DFT results

Compound & Space group & System & Functional & Result \\
\hline
Ba2ZnN2 & I4/mmm & (110) surface, ending in Ba2ZnN2 over Ba2ZnN2 & r²SCAN & outward relaxation of surface Zn atoms relative to the slab center -0.06 Å; outward relaxation of surface N atoms relative to the slab center -0.17 Å; outward relaxation of surface Ba atoms relative to the slab center -0.03 Å \\
(10$\bar{1}$4)-oriented KSmS$_{2}$ surface & R$\bar{3}$m & terminated by S over KSm & r2SCAN+rVV10 & outward relaxation of surface S atoms relative to the slab center -0.01 Å \\
(110)-oriented Heusler Ni$_{2}$NbAl surface & - & terminated by Ni$_{2}$NbAl over Ni$_{2}$NbAl & r²SCAN & outward relaxation of surface Ni atoms relative to the slab center -0.17 Å; outward relaxation of surface Nb atoms relative to the slab center 0.06 Å; outward relaxation of surface Al atoms relative to the slab center -0.01 Å \\
(010)-oriented Sr$_{2}$Ca$_{3}$Sb$_{4}$ surface & P2$_{1}$/c & terminated by Sr over Ca & r2SCAN+rVV10 & outward relaxation of surface Sr atoms relative to the slab center -0.29 Å \\
(101)-oriented ZrNi$_{2}$P$_{2}$ surface & I4/mmm & terminated by P over Ni & r²SCAN & outward relaxation of surface P atoms relative to the slab center 0.02 Å \\
RhCuGa2 & Cmme & (001) surface, ending in half a plane of Ga over Rh & r²SCAN & outward relaxation of surface Ga atoms relative to the slab center -0.24 Å \\
RhSiTe & P21/c & (100) surface, ending in Te over Rh & r²SCAN & outward relaxation of surface Te atoms relative to the slab center 0.15 Å \\
(111)-oriented LaTe$_{2}$ surface & P4/nmm & terminated by La over Te & r2SCAN+rVV10 & outward relaxation of surface La atoms relative to the slab center -0.33 Å \\
(001)-oriented C$_{6}$H$_{6}$CuN$_{5}$ surface & Pmmn & terminated by N over 2 C, 2 N (out of N$_{2}$H$_{2}$), 2 H (out of N$_{2}$H$_{2}$), Cu, C$_{2}$H$_{4}$ and 2 N & r2SCAN+rVV10 & outward relaxation of surface N atoms relative to the slab center 0.00 Å \\
Ba5Mg2 & Ibam & (110) surface, ending in Ba over Mg & r²SCAN & outward relaxation of surface Ba atoms relative to the slab center 0.02 Å \\
(110)-oriented NaZn(SO$_{4}$)F surface & C2/c & terminated by O over NaSO & r²SCAN & outward relaxation of surface O atoms relative to the slab center -0.24 Å \\
(001)-oriented alpha-Cu$_{2}$P$_{2}$O$_{7}$ surface & - & terminated by Cu over 2 O & r²SCAN & outward relaxation of surface Cu atoms relative to the slab center -0.81 Å \\
M-type GdTaO4 & C2/c & (110) surface, ending in GdO over O & r²SCAN & outward relaxation of surface O atoms relative to the slab center 0.15 Å; outward relaxation of surface Gd atoms relative to the slab center -0.29 Å \\
(100)-oriented Pr$_{11}$Ni$_{4}$In$_{9}$ surface & Cmmm & terminated by 2 Pr over Pr & r²SCAN & outward relaxation of surface Pr atoms relative to the slab center -0.18 Å \\
(001)-oriented LiBa$_{2}$Cu$_{3}$O$_{6}$ surface & Fmmm & terminated by half a plane of Ba over 2 O & r²SCAN & outward relaxation of surface Ba atoms relative to the slab center -0.22 Å \\
Sr2NbN3 & C2/c & (001) surface, ending in N over Sr & r²SCAN & outward relaxation of surface N atoms relative to the slab center -0.14 Å \\
BaSrMnSe3 & Pnma & (101) surface, ending in Mn over 3 Se & r2SCAN+rVV10 & outward relaxation of surface Mn atoms relative to the slab center -0.36 Å \\
(100)-oriented Cu$_{2}$SiS$_{3}$ surface & Cmc2$_{1}$ & terminated by CuS over SiS & r²SCAN & outward relaxation of surface Cu atoms relative to the slab center -0.57 Å; outward relaxation of surface S atoms relative to the slab center 0.07 Å \\
(10$\bar{1}$1)-oriented Ca$_{2}$MnPt$_{3}$ surface & R$\bar{3}$m & terminated by half a plane of Pt over Ca & r²SCAN & outward relaxation of surface Pt atoms relative to the slab center -0.16 Å \\
(100)-oriented Sr$_{2}$Pt$_{2}$Ge surface & Fdd2 & terminated by half a plane of Ge over Sr & r²SCAN & outward relaxation of surface Ge atoms relative to the slab center -0.32 Å \\
CdGeAsP & I212121 & (001) surface, ending in half a plane of As over CdGe & r²SCAN & outward relaxation of surface As atoms relative to the slab center 0.13 Å \\
(100)-oriented Nb$_{4}$CuSi surface & P4/mcc & terminated by half a plane of Cu over Nb & r²SCAN & outward relaxation of surface Cu atoms relative to the slab center 0.01 Å \\
(001)-oriented Ti$_{3}$Sn surface & Cmcm & terminated by Ti$_{3}$Sn over Ti$_{3}$Sn & r²SCAN & outward relaxation of surface Sn atoms relative to the slab center 0.23 Å \\
(001)-oriented Tb$_{6}$IrBr$_{10}$ surface & P$\bar{1}$ & terminated by Br over Br and Br & r2SCAN+rVV10 & outward relaxation of surface Br atoms relative to the slab center -0.03 Å \\
(001)-oriented monazite LaPO$_{4}$ surface & - & terminated by half a plane of O over La & r²SCAN & outward relaxation of surface O atoms relative to the slab center 0.65 Å \\
(111)-oriented L21 Co$_{2}$TaGa surface & - & terminated by half a plane of Ga over Co & r²SCAN & outward relaxation of surface Ga atoms relative to the slab center -0.15 Å \\
PaCl4 & I41/amd & (100) surface, ending in Cl over PaCl2 & r2SCAN+rVV10 & outward relaxation of surface Cl atoms relative to the slab center -0.22 Å \\
(001)-oriented perovskite ScCrO$_{3}$ surface & - & terminated by O over 2 O and Sc & r2SCAN+U & outward relaxation of surface O atoms relative to the slab center -1.01 Å \\
Sr4Ca3Sn3N2 & Cmmm & (021) surface, ending in half a plane of Sn over Sr & r²SCAN & outward relaxation of surface Sn atoms relative to the slab center -0.28 Å \\
(100)-oriented CsP$_{7}$ surface & Pbcm & terminated by P over 2 P & r2SCAN+rVV10 & outward relaxation of surface P atoms relative to the slab center 0.06 Å \\
(101)-oriented Ag$_{5}$(PO$_{4}$)Te surface & P4/nmm & terminated by 2 O over O & r²SCAN & outward relaxation of surface O atoms relative to the slab center -0.12 Å \\
(001)-oriented TiPdSi surface & Pnma & terminated by Ti over Si & r²SCAN & outward relaxation of surface Ti atoms relative to the slab center -0.20 Å \\